Calculated properties

IrTeBr (Pmn21); r2SCAN+rVV10; ρ 8.90 g/cm3; cohesive energy per atom 4.01 eV/atom; density of states at the Fermi energy 0.012 per eV per atom
Mn2VGa (Fm-3m); DFT (r2SCAN); ρ 6.91 g/cm3; energy relative to the most stable decomposition products -42 meV/atom; cohesive energy per atom 3.80 eV/atom; density of states at the Fermi energy 0.49 per eV per atom
TaNiGa (F-43m); r2SCAN+rVV10; ρ 11.20 g/cm3; energy relative to the most stable decomposition products -9 meV/atom; cohesive energy per atom 5.82 eV/atom
Li3CoMnO5 (C2/m); r2SCAN+U; ρ 4.39 g/cm3; energy relative to the most stable decomposition products 18 meV/atom
BaCu2Cd(CN)6 (P1); DFT (r2SCAN); ρ 2.74 g/cm3; cohesive energy per atom 5.23 eV/atom
LaOs2Al2C (P4/mmm); DFT (r2SCAN); ρ 9.86 g/cm3; cohesive energy per atom 6.17 eV/atom; density of states at the Fermi energy 0.66 per eV per atom
Li4UO5 (I4/m); r2SCAN+U; ρ 5.77 g/cm3; energy relative to the most stable decomposition products -19 meV/atom
VFePt2 (P4/mmm); DFT (PBE); ρ 14.59 g/cm3; energy relative to the most stable decomposition products 1 meV/atom; cohesive energy per atom 5.76 eV/atom; density of states at the Fermi energy 0.65 per eV per atom